Simulation summary

## an isolated pair of neutral Nb and Ru atoms, lowest electronic state found, positive if the Ru end is positive
scalar-relativistic r2SCAN results
dipole moment at R = 0.3 Å: 0.31 D
dipole moment at R = 0.35 Å: 2.00 D
dipole moment at R = 0.4 Å: 0.52 D
dipole moment at R = 0.45 Å: -0.28 D
dipole moment at R = 0.5 Å: -1.84 D
dipole moment at R = 0.6 Å: -2.88 D

## m-ZrO2 (100) slab in vacuum (P21/c, 6 cation layers), in-plane lattice constants optimized, areas taken before relaxation, unpassivated
r2SCAN+rVV10 results
remark: not checked against measurements
ECoN in cation layer 1 from the surface (mean of both sides): 5.2
ECoN in cation layer 2 from the surface (mean of both sides): 6.7
ECoN in cation layer 3 from the surface (mean of both sides): 6.7

## α-aluminium oxide (#167), chlorine dopant on an oxygen site paired with a hydrogen interstitial defect, charge +2, atom: O with 1 H at 0.99 Å and 3 Al at 1.86 to 2.10 Å, 1.0 Å from the defect
DFT (r2SCAN) results
ground-state partial charge on oxygen from Bader analysis: -1.54 e
change in O Bader charge relative to the perfect crystal: 0.13 e

## clean Rh(111) surface, C atom (in CH3; bonded to 3 H, and to 3 Rh of the surface) of the adsorbed product of the step InMe3 → InMe2* + Me*, adsorbate coverage of 1.01 per nm²
r2SCAN ΔSCF on r2SCAN+rVV10 geometries results
remark: its lab check passed, but had no case like this; the product may have lower forms
carbon 1s electron binding energy below the Fermi level after calibration against a single experimental peak: 283.98 eV

## amorphous ternary oxide containing indium and zinc in a mole ratio of 2 to 1, O atom (bonded to 3 In and 1 Zn at 2.08 to 2.34 Å), quenched sample no. 2, free of defects
HSE06 on r2SCAN geometries results
remark: such values missed their lab check; a learned potential made the glass
C_Q(¹⁷O): 2.96 MHz

## low-density amorphous structure of InGaZnO4 at 5.53 grams per cubic centimetre, In atom (with a share of the trapped electrons; neighbours O at 2.09, 2.23, 2.38 and 2.40 Å; nearest metal Zn at 2.65 Å; 1.89 Å from the defect) at an O vacancy (charge 0; the missing O was bonded to 1 In, 1 Ga and 2 Zn; nearest metals In at 1.9 Å, Zn at 2.0 Å, Zn at 2.2 Å, Ga at 2.3 Å and Zn at 3.6 Å)
DFT (r2SCAN) results
remark: not checked against measurements; a learned potential made the glass; with the core hole its sign may differ
initial-state In 1s core-level shift (CLS) from the mean In binding energy in the defect-free film: 0.15 eV
initial-state ΔBE(In 1s) vs. the same atom without the defect: 0.24 eV

## amorphous In-Ga-Zn oxide (In:Ga:Zn = 2:1:3), hydroxyl's O at interstitial H (charge +1)
r2SCAN ΔSCF results
remark: a learned potential made the glass; without the cell's charged background, about 0.2 eV higher per unit of positive charge; some sites include a lasting rearrangement of the glass
avg. ΔBE(O 1s) (8 sites, vs. mean O BE of the defect-free film): 1.35 eV
O 1s chemical shift with respect to the average O 1s binding energy in the defect-free film, lowest of 8 sites: 0.87 eV
XPS binding-energy shift of O 1s from the oxygen average in the defect-free film (highest value among 8 sites): 2.23 eV

## bare Ru(0001), surface Ru atom (bonded to 9 Ru, and to Cl and Nb of the adsorbate; 0.1 Å above the adsorbate-free surface's top heavy atom; one of 2 alike) beside intact adsorbed NbCl5, coverage 0.99 per nm²
r2SCAN+rVV10 results
minimum Ru–Ru bond length: 2.63 Å
upper end of the Ru–Ru bond-length range: 2.77 Å
d(Ru–Cl_ads): 2.42 Å
d(Ru–Nb_ads): 2.94 Å

## hexagonal wurtzite Al0.67Sc0.33N with 2.08% anion-site As doping, fully relaxed Al32Sc16N47As supercell, one special quasi-random structure
hybrid DFT (HSE06) results
static dielectric constant in the c-plane, strain-clamped: 9.53
static dielectric constant along c at fixed strain: 13.25

## reaction Ru(tmm)(CO)3(g) + 6 AlH3(N(CH3)3)(g) → RuAl6(s) + CH3C(CH2)CH3(g) + 6 N(CH3)3(g) + 3 CO(g) + 8 H2(g), tmm: trimethylenemethane
RPBE//rev-vdW-DF2 results
remark: this method missed its lab check, putting depositions too far uphill
electronic reaction energy ΔEr: -2.43 eV
ΔG_rxn (200 °C, each gas at 1 bar): -9.38 eV
ΔG_rxn (300 °C, each gas at 1 bar): -10.76 eV
ΔG_rxn (400 °C, each gas at 1 bar): -12.14 eV

## C migration (inward) at RuAl(100) (Al termination), 1.4 C atoms per nm², from the lowest-energy adsorption site to the lowest-energy subsurface site at depth ≤ 2.15 Å
r2SCAN+rVV10 on rescaled rev-vdW-DF2 geometries results
remark: not checked against measurements
overall energy barrier without zero-point correction: 1.81 eV

## O in place of one Al atom 2.3 Å below the Al-terminated θ-CuAl2(001) surface, O relaxes off the site
BEEF-vdW on rescaled rev-vdW-DF2 geometries results
remark: the same calculation in rev-vdW-DF2 missed its lab check on pure metals; metastable, as the impurity lies lower away from the site
ΔE for host + H2O(g) → host with O replacing one Al + H2(g) + Al(s): -0.34 eV
ΔE_seg (this site minus the equivalent site at 4.7 Å depth): 0.11 eV

## gaseous SnHCl3, name: trichlorohydridotin
ωB97M-V//ωB97X-D3(BJ) results
remark: not checked against measurements
vertical ionization potential: 11.89 eV
adiabatic ionization potential: 10.96 eV
VEA: 0.36 eV
AEA: 1.85 eV
anion vertical detachment energy: 3.25 eV

## the gas-phase dissociation V(NH2)⁺ → V + NH2⁺
ωB97M-V//ωB97X-D3(BJ) results
remark: not checked against measurements; a ground state's spin is unsure
energy change on dissociation at 0 K: 7.95 eV

## zinc-blende indium monophosphide, missing indium atom paired with a hydrogen interstitial defect, charge -2, C3v symmetry, local vibrational mode: the 2nd highest of 3, a bend or wag of H across its bond to P, 2-fold degenerate
RPBE at r2SCAN's lattice results
harmonic vibrational frequency (64-site supercell, single k-point): 595 cm⁻¹

## gas-phase dissociative ionization e⁻ + GaMe(nPr) → GaMe + nPr⁺ (rearranged) + 2 e⁻
CCSD(T)//ωB97X-D3(BJ) results
remark: not checked against measurements
thermodynamic threshold energy at 0 K: 8.50 eV